Simulation summary

cubic La2Zr2O7(110) covered by tetragonal FePt(100) by r2SCAN+rVV10 -> minimum distance across the interface d_min 1.95 angstrom, potential step due to the interface dipole 1.58 eV
P63/mmc Sr(0001) on I-42m Cu2HgGeS4(110) by r2SCAN+rVV10 -> minimum distance across the interface d_min 2.80 angstrom, potential step due to the interface dipole -2.88 eV